Simulation summary

Calculations on inward diffusion of O at the Si-terminated tetragonal MoSi2(112) surface (1.2 O atoms/nm², from its most stable site up to 2.15 Å deep to that 2.15 to 4.3 Å deep) with rev-vdW-DF2 + harmonic transition-state theory (remark: not checked against measurements) yield a decadic logarithm of the 200 °C rate coefficient in s⁻¹ of 0.2, a decadic logarithm of the 300 °C rate coefficient in s⁻¹ of 2.4 and a decadic logarithm of the 400 °C rate coefficient in s⁻¹ of 4.0.
Calculations on an O atom (bonded to 1 Ga and 2 Zn; 3.48 Å from the defect) at interstitial H (charge -1; as a hydroxyl; nearest metals Ga at 2.4 Å, Zn at 2.5 Å, Ga at 2.5 Å, Zn at 2.7 Å and Zn at 2.8 Å) in amorphous InGaZnO₄ quenched at 3 K/ps with LAK on r²SCAN geometries (remark: such values missed their lab check; a learned potential made the glass; it may ionize in a larger cell; metals trap two of the electrons, and in HSE06 such forms are almost never as stable as charge +1; includes a lasting rearrangement of the glass) yield a ¹⁷O quadrupolar coupling constant C_Q of 3.78 MHz.
With RPBE//r²SCAN+rVV10, we obtain for the reaction Hf(Me2amd)2* + 2 F* → Hf vacancy + HfF2(Me2amd)2(g) (Me2amd = N,N'-dimethylacetamidinate) at a top Hf atom (originally bonded to already come out onto the surface, 6.3 Å from its site, and has 6 F) on F-terminated m-HfO₂(-111) (18.3 F nm⁻²) (on a reconstructed surface, cell area 1.31 nm²) (remark: not checked against measurements; includes a rearrangement of the surface; the surface has many rebuilt forms, and lower ones may exist; the surface is metastable, as it has a lower form) a desorption energy of the volatile etch product of 0.80 eV.
Calculations on a free-standing 1.8 nm thick (112) film of As1 Ta1 (space group No. 109) (16 atomic planes, top and bottom surfaces differ, upper one terminated by Ta) with PBEsol on rescaled r²SCAN geometries (remark: functionals differ widely on its moments) yield a density of states at the Fermi level of 0.527 states/(eV atom).
Calculations on a single ruthenium adatom on Ta(110) whose surface layer is a quarter Pd with r²SCAN+rVV10 (remark: not checked against measurements; the added element's arrangement is assumed) yield a hopping barrier along the easiest diffusion direction of 1.111 eV and an activation energy for adatom exchange with a surface atom of 0.856 eV.
Calculations on a two-atom system of uncharged N and Sc in free space (sign convention: + for a positive Sc end, state: lowest found) with scalar-relativistic r²SCAN yield a permanent dipole moment (PDM) at R = 0.9 Å of 0.49 D, a permanent dipole moment (PDM) at R = 1 Å of 1.47 D, a permanent dipole moment (PDM) at R = 1.1 Å of 2.48 D, a permanent dipole moment (PDM) at R = 1.2 Å of 3.53 D, a permanent dipole moment (PDM) at R = 1.3 Å of 4.68 D and a permanent dipole moment (PDM) at R = 1.4 Å of 5.66 D.
Calculations on the 8-formula-unit anatase TiO₂ cell containing 1 substitutional Al_Ti and 1 interstitial H_i (lowest-energy config. found, stress σ = 0, s.g. P1, ideal anatase axes a ≤ b) with PBEsol on r²SCAN+rVV10 geometries (remark: not checked against measurements) yield an average oxygen Born charge along a of -3.07 e, an average Born dynamical charge of O along b of -2.94 e, a mean Z*cc(O) of -2.60 e, an average hydrogen Born charge along a of 0.63 e, an average Born dynamical charge of H along b of 0.54 e and a mean Z*cc(H) of 0.47 e.
Calculations on the reaction O-H* + Sb(OEt)3 → O-Sb(OEt)2* + EtOH (first ligand exchange) on α-cristobalite SiO2(101) with 4.9 single silanols per nm² (1.63 nm² cell) with HSE06-D3(BJ)//r²SCAN+rVV10 (remark: r2SCAN+rVV10 missed its lab check on barriers; a lower path may exist) yield an Ea (relative to the adsorbed state) of 0.60 eV, an apparent activation energy (TS relative to the separated reactants) of -0.74 eV, a backward barrier from the adsorbed products of 0.94 eV and a ΔE‡_overall, largest rise from any state to a subsequent one, desorption step included of 0.80 eV.
Calculations on Si-doped layered hexagonal Al₀.₇₅Sc₀.₂₅N with charge-compensating cation vacancies (Si on 12.5%, vacancies on 4.17% of cation sites), layers held flat (fully relaxed, single Al₂₈Sc₁₂Si₆N₄₈ SQS) with HSE06 on r²SCAN+rVV10 geometries (remark: not checked against measurements) yield an energy difference from the wurtzite phase, E − E_wurtzite of 161.2 meV per formula unit.
Calculations on tantalum substituting for gallium in monoclinic Ga₂O₃ (net charge +2, at the Ga lattice position having 6 O atoms 1.94 to 2.07 Å away) with r2SCAN (remark: such values missed their lab check) yield an initial-state O 1s core-level shift (CLS) in binding energy vs. pristine bulk, mean over 2 atoms 1.9 Å from the defect centre of 1.70 eV, an O 1s binding energy shift from the defect-free crystal in the initial-state approximation, for one atom 2.0 Å from the defect centre (lower value of 2 site types at this distance) of 1.07 eV, an initial-state chemical shift of the oxygen 1s binding energy, referenced to the perfect lattice, for the atom with the higher value of 2 distinct kinds lying 2.0 Å from the centre of the defect of 1.57 eV, an initial-state O 1s core-level shift (CLS) in binding energy vs. pristine bulk, mean over 2 atoms 2.1 Å from the defect centre of 1.09 eV and an O 1s binding energy shift relative to defect-free bulk in the initial-state approximation (single atom 3.3 Å from the defect centre) of 0.80 eV.
With HISS, we obtain for a complex of carbon substituting for silicon and the silicon vacancy in zinc-blende SiGe (alloy with ordered site occupancy, spin-only moment 1 μ_B at charge state -1, 0 μ_B at charge state -2) (remark: the spin is unsure; the same atoms are lower as another defect; this method missed its lab check) an ε(-2/-1) − Ev of 1.06 eV and an Ec − ε(-2/-1) of 0.29 eV.
Calculations on AlH2(iPr-amd) adsorbed on Co(0001) (iPr-amd: N,N'-diisopropylacetamidinate) with rev-vdW-DF2 (remark: this method missed its lab check on binding energies) yield a ΔG_ads (harmonic approximation, 200 °C, 10 Pa) of -0.60 eV, a ΔG_ads (harmonic approximation, 300 °C, 10 Pa) of -0.28 eV and a ΔG_ads (harmonic approximation, 400 °C, 10 Pa) of 0.03 eV.
With r²SCAN + transition-state theory, we obtain for an O vacancy in amorphous In-Ga oxide (In:Ga = 1:1) (180-atom sample no. 6) (remark: a learned potential made the glass; not checked against measurements) a log10 of the defect diffusion coefficient in cm²/s for charge state +2 at 100 °C of -18.1, a log10 of the defect diffusion coefficient in cm²/s for charge state +2 at 200 °C of -14.8, a log10 of the defect diffusion coefficient in cm²/s for charge state +2 at 300 °C of -12.7 and a log10 of the defect diffusion coefficient in cm²/s for charge state +2 at 400 °C of -11.3.
With RPBE//rev-vdW-DF2, we obtain for WOI₄(a) → WI₄(a) + O(a) on the Si-terminated (112) face of the tetragonal polymorph of WSi₂ (remark: the surface itself rearranges; only an estimate, as no saddle converged) an activation barrier relative to the adsorbed reactant of 1.11 eV and an Ea,app (from the gas-phase reactant) of -0.77 eV.
With optB88-vdW//rev-vdW-DF2, we obtain for the reaction Al(iPr-amd)(C2H5)2* → Al(iPr-amd)(C2H5)* + C2H5* on Al/Co-terminated CoAl(110) (iPr-amd: N,N'-diisopropylacetamidinate) (remark: this method puts whole depositions too far uphill) an energy change of the surface reaction, each species adsorbed on its own of -0.75 eV.
Calculations on a Ga atom (bonded to 5 O at 1.86 to 2.14 Å) in amorphous indium gallium zinc oxide with an atomic ratio of In:Ga:Zn = 1:2:1 (melt-quench model no. 2, without defects) with r2SCAN (remark: such values missed their lab check; a learned potential made the glass) yield a ⁷¹Ga quadrupolar coupling constant C_Q of 12.3 MHz and a ηQ of 0.38.
Calculations on free-standing TiO₂ in the rutile structure (P42/mnm, (100) slab, thickness = 5 cation layers) (without adsorbed species) with one-shot HSE06 on r²SCAN+rVV10 orbitals and geometries (remark: not checked against measurements; one-shot gaps come out too wide in this compound; the k-mesh can miss a band edge) yield a χ (bulk CBM, two-surface average) of 4.58 eV.
Calculations on the carbon interstitial in β-Si₃N₄ (net spin moment: 2 μB for charge 0, 1 μB for charge -1) with HSE06 yield an ε(-1/0) − Ev of 2.42 eV and an Ec − ε(-1/0) of 3.35 eV.
Calculations on the Ge(GeH₃)₂(OH)-GeH₃ + F⁻ reaction in water (Ge-Ge cleavage, Ge cluster model) (direct mechanism with no adduct intermediate, 3 additional explicit waters, etchant concentration 1 mol/L) with LC-ωPBE-D3(BJ)/SMD//B3LYP-D4 (remark: this method missed its lab check; the change with temperature is unreliable; ωB97M-V's barriers for Ge and SiGe are far above those from measured etch rates) yield a decadic logarithm of the Eyring–Polanyi rate per bond in s⁻¹ at 80 °C with etchant at 1 mol dm⁻³ of -9.8.
With r²SCAN with HSE06 band edges, we obtain for palladium substituting for zirconium in ferroelectric orthorhombic ZrO₂ (at the chemical-potential limit giving the lowest formation energy, Δμ(Pd) = -0.08 eV, Δμ(Zr) = -8.99 eV (elemental references)) (remark: not checked against measurements) a defect formation energy E^f for a mid-gap Fermi level of 1.43 eV.
Calculations on H at a subsurface interstitial site of the Co/Si-terminated CoSi₂(110) surface (1.2 hydrogen atoms per nm², in the most stable of the sites lying 2.15 to 4.3 Å under the surface) with r²SCAN+rVV10 on rescaled rev-vdW-DF2 geometries (remark: the same calculation in rev-vdW-DF2 missed its lab check on pure metals) yield an absorption energy per H atom with respect to H₂ gas (negative when exothermic) of 0.80 eV and an E − E(H on surface) of 1.16 eV.
Calculations on the gas-phase reaction Hf(CH3)2Cp2 + HOSiH2OSiH2OH → Hf(OSiH2OSiH2OH)(CH3)Cp2 + CH4 (second reactant: a molecular model of a pair of neighbouring silanols; surface modeled: silica) with transition-state theory with Eckart tunneling on ωB97M-V//ωB97X-D3(BJ) (remark: not checked against measurements; a proton relay through the neighboring OH wasn't searched, and can be far lower) yield a log10(k∞/cm³ molecule⁻¹ s⁻¹) at 100 °C of -18.3, a log10(k∞/cm³ molecule⁻¹ s⁻¹) at 200 °C of -18.2, a log10(k∞/cm³ molecule⁻¹ s⁻¹) at 300 °C of -18.2 and a log10(k∞/cm³ molecule⁻¹ s⁻¹) at 400 °C of -18.1.
Calculations on an O atom (neighbours Ga at 1.85 Å (which has 4 O), Ga at 1.87 Å (5 O), Ga at 2.20 Å (5 O); 2.36 Å from the defect) at interstitial H (charge 0; as H on metal; nearest metals Zn at 2.0 Å, Ga at 2.1 Å, Ga at 2.6 Å, Ga at 2.9 Å and Ga at 3.2 Å) in amorphous indium gallium zinc oxide with an atomic ratio of In:Ga:Zn = 1:4:1 with r2SCAN (remark: a learned potential made the glass; this form is never the stable one in HSE06) yield a ¹⁷O Fermi contact term of -17.8 MHz, a principal value of A(¹⁷O) with the smallest magnitude of -7.2 MHz, an intermediate-magnitude ¹⁷O A-tensor principal component of -7.4 MHz and a ¹⁷O hyperfine tensor eigenvalue of greatest magnitude of -38.7 MHz.
Calculations on the gas-phase reaction Cr(CO)5(N2) → Cr(CO)5 + N2 with a collision-limit estimate on r²SCAN-D4//PBE0-D3(BJ) (remark: not checked against measurements) yield an upper-limit estimate of log10(k∞ / s⁻¹) at T = 200 °C of 6.7, an upper-limit estimate of log10(k∞ / s⁻¹) at T = 300 °C of 8.6 and an upper-limit estimate of log10(k∞ / s⁻¹) at T = 400 °C of 9.9.